Task: estimate the HISS result for the Zr$_{2}$TiN$_{2}$(010) surface [C2/m] (film 4.6 angstroms in thickness) (remark: doubtful: it includes the strain energy of another functional's geometry).
Answer: surface energy γ 1.77 J m⁻²

Q: What does PBEsol give for the K2NiF4-type dicalcium silicate(100) surface (film 5.3 angstroms in thickness)?
A: The surface energy γ is 1.34 J m⁻².

Q: What does optPBE-vdW give for the Sc$_{2}$SbSe(100) surface [Pnma] (film 16.9 angstroms in thickness) (remark: doubtful: it includes the strain energy of another functional's geometry)?
A: The surface energy γ is 1.24 J m⁻².

Q: What does BEEF-vdW give for the TeSO$_{4}$(010) surface [Ima2] (film 12.3 angstroms in thickness) (remark: doubtful: it includes the strain energy of another functional's geometry)?
A: The surface energy γ is 0.39 J m⁻².

Task: estimate the HISS result for the (100) surface of BaCuSnSb [Cmcm] (11.8 Å film) (remark: doubtful: it includes the strain energy of another functional's geometry).
Answer: surface energy γ 0.73 J m⁻²

Task: estimate the r2SCAN result for the Ni$_{2}$Zn$_{2}$Ge(10-10) surface [P-3m1] (film 10.2 angstroms in thickness).
Answer: surface energy γ 1.72 J m⁻²

Q: What does r²SCAN+rVV10 give for the Ca$_{2}$Rh$_{6}$B(111) surface [Fm-3m] (film 18.7 angstroms in thickness)?
A: The surface energy γ is 1.89 J m⁻².

Task: estimate the SevenNet-l3i5 (machine-learned potential) result for the (001) surface of LaCrS3 [Pnma] (6.5 Å film).
Answer: surface energy γ 0.71 J m⁻²

Task: estimate the HISS result for the AgCu$_{6}$(100) surface [Immm] (film 3.9 angstroms in thickness) (remark: doubtful: it includes the strain energy of another functional's geometry).
Answer: surface energy γ 1.36 J m⁻²

Task: estimate the SevenNet-l3i5 (machine-learned potential) result for the LaHfNbN$_{3}$(100) surface [P2$_{1}$/m] (film 5.6 angstroms in thickness).
Answer: surface energy γ 1.39 J m⁻²

Q: What does PBEsol give for the Ba$_{3}$Sr$_{2}$Ca(100) surface [Cmmm] (film 6.6 angstroms in thickness)?
A: The surface energy γ is 0.37 J m⁻².

Q: What does r²SCAN+SOC give for the PbCd$_{2}$STe$_{2}$(11-20) surface [P3m1] (film 11.7 angstroms in thickness) (remark: doubtful: it includes the strain energy of another functional's geometry)?
A: The surface energy γ is 0.21 J m⁻².

Q: What does PBEsol give for the (110) surface of Zr3Au2In [P4/mmm] (8.7 Å film)?
A: The surface energy γ is 1.53 J m⁻².

Task: estimate the PET-MAD-S 1.6 (machine-learned potential) result for the (010) surface of TaRhGe [Pnma] (7.7 Å film).
Answer: surface energy γ 2.62 J m⁻²

Q: What does rev-vdW-DF2 give for the (100) surface of YScAg4 [Cmmm] (5.1 Å film) (remark: doubtful: it includes the strain energy of another functional's geometry)?
A: The surface energy γ is 1.16 J m⁻².

Task: estimate the optB88-vdW result for the IrIn$_{5}$(100) surface [I4/mcm] (film 10.6 angstroms in thickness) (remark: doubtful: it includes the strain energy of another functional's geometry).
Answer: surface energy γ 0.65 J m⁻²